Calculated properties

Sr4Nb2O9 (P21/c, #14)
functional: HSE06
electronic permittivity: 3.85
lowest optical vibration at Γ: 47 cm⁻¹
highest vibration at Γ, with the longitudinal shift: 815 cm⁻¹

Ba2Sn3O8 (P21/m, #11)
functional: r2SCAN0
electronic permittivity: 3.06
lowest optical vibration at Γ: 41 cm⁻¹
highest vibration at Γ, with the longitudinal shift: 856 cm⁻¹

LaZrSbO6 (P312, #149)
functional: r2SCAN
electronic permittivity: 3.89
lowest optical vibration at Γ: 96 cm⁻¹
highest vibration at Γ, with the longitudinal shift: 690 cm⁻¹
mean frequency of the polar vibrations: 151 cm⁻¹

ZrSnO4 (Cmmm)
functional: HSE06
electronic permittivity: 4.07
lowest optical vibration at Γ: 134 cm⁻¹
highest vibration at Γ, with the longitudinal shift: 775 cm⁻¹

Ca3BN3 (P4/mmm)
functional: r2SCAN
electronic permittivity: 4.89
lowest optical vibration at Γ: 109 cm⁻¹
highest vibration at Γ, with the longitudinal shift: 1774 cm⁻¹
lowest polar vibration: 177 cm⁻¹
static birefringence: 0.182

MgSe2O5 (Pbcn, #60)
functional: r2SCAN
electronic permittivity: 3.47
lowest optical vibration at Γ: 58 cm⁻¹
highest vibration at Γ, with the longitudinal shift: 911 cm⁻¹

TaNbO2N2 (C2/m, #12)
functional: r2SCAN
electronic permittivity: 7.26
lowest optical vibration at Γ: 69 cm⁻¹
highest vibration at Γ, with the longitudinal shift: 1025 cm⁻¹
mean frequency of the polar vibrations: 235 cm⁻¹

KSmPdO3 (C2/m, #12)
functional: HSE06
electronic permittivity: 4.29
lowest optical vibration at Γ: 81 cm⁻¹
highest vibration at Γ, with the longitudinal shift: 772 cm⁻¹

Al9Si2O16(BO3) (Pmn21, #31)
functional: r2SCAN0
electronic permittivity: 2.54
lowest optical vibration at Γ: 95 cm⁻¹
highest vibration at Γ, with the longitudinal shift: 1401 cm⁻¹

LiBeBO3 (P21/c, #14)
functional: PBE0
electronic permittivity: 2.67
lowest optical vibration at Γ: 146 cm⁻¹
highest vibration at Γ, with the longitudinal shift: 1513 cm⁻¹

La2ZnNiO6 (R-3, #148)
functional: r2SCAN+U
electronic permittivity: 8.06
lowest optical vibration at Γ: 67 cm⁻¹
highest vibration at Γ, with the longitudinal shift: 659 cm⁻¹

Li2Nb4O11 (C2/c)
functional: r2SCANh
electronic permittivity: 5.08
lowest optical vibration at Γ: -110 cm⁻¹
highest vibration at Γ, with the longitudinal shift: 928 cm⁻¹

Li3FeV4O12 (C2)
functional: HSE06, on the structure from r2SCAN+U
electronic permittivity: 4.30

Ra2MgO3 (Immm, #71)
functional: r2SCAN
electronic permittivity: 4.08

Ca2CuFeO3Se (P4/nmm, #129)
functional: PBEsol+U, on the structure from r2SCAN
electronic permittivity: 7.07

SmScO3 (Pnma, #62)
functional: r2SCAN
electronic permittivity: 4.47
lowest optical vibration at Γ: 88 cm⁻¹
highest vibration at Γ, with the longitudinal shift: 676 cm⁻¹
lowest polar vibration: 102 cm⁻¹
static birefringence: 0.386